[WC] Ti (P6/mmm), +1% strain applied along the [0001] axis (remark: doubtful: the average over energy may be far from the value at the Fermi level itself, and can even change the other way): DOS within ~0.2 eV of E_F = 1.021 states/eV per atom